- TiPdZn2 (F-43m), (110) surface, 8.6 Å film: rMS-RPBEl work function 4.16 eV
- Ir-Co-Ni compound IrCo5Ni (I4mm), (100) facet, 6.3 Å film: BEEF-vdW work function 4.74 eV
- Mg-Y-Au compound MgY2Au (P4/mmm), (110) facet, 12.9 Å film: r²SCAN work function 3.57 eV
- Y-Ir-Ag compound Y3IrAg2 (P-3m1), (10-10) facet, 4.3 Å film: vdW-DF3-opt2 work function 3.35 eV
- La2Zn6Ge3 (P-62m), (10-10) surface, 13.2 Å film: GGA-PBEsol work function 3.29 eV
- K-Pb-Bi compound KPbBi (P63mc), (11-20) facet, 9.3 Å film: BEEF-vdW (remark: doubtful) work function 2.56 eV
- Pd-Cu compound PdCu3 (I4/mmm), (100) facet, 9.2 Å film: BLYP work function 4.34 eV
- lanthanum rhodium germanide (La2Rh3Ge) (P63/mmc), (10-10) facet, 4.9 Å film: HSE work function 2.72 eV
- CuHgO2 (C2/m), (010) surface, 7.5 Å film: r²SCAN work function 4.91 eV
- cerium copper silicide (CeCu2Si2) (I4/mmm), (100) facet, 4.0 Å film: LDA work function 4.07 eV
- Y3PSb2(100) surface (I4/mmm), 10.5 Å film: r²SCAN+rVV10+SOC work function 3.91 eV
- Ba3Al2GeSi, (100)-oriented film, about 11 Å thick (on the ordered crystal's own axes), with Zn for the outermost Al: r²SCAN work function 2.69 eV